{"compound": "CO adsorbed on Mo(321) with an O precoverage of 18.9 nm⁻²", "system": "surface cell area 1.11 nm²", "method": "rev-vdW-DF2", "remark": "the surface itself rearranges; the layer rearranges into a higher form than its reference, and a lower one may exist; an adsorbed state may be short-lived; the layer has a lower arrangement that the search missed; may include a further rebuilding of the surface", "q_ads (Bader) [e]": -0.07, "adsorbate-induced work function change [eV]": -0.59, "harmonic ν_max of the adsorbate [cm⁻¹]": 2063}
{"compound": "O adsorbed as a single atom on Ir(211) carrying 1.6 C5H4CH3 fragments/nm²", "system": "surface cell area 1.82 nm²", "method": "rev-vdW-DF2", "q_ads (Bader) [e]": -0.77, "adsorbate-induced work function change [eV]": 0.07, "harmonic ν_max of the adsorbate [cm⁻¹]": 559}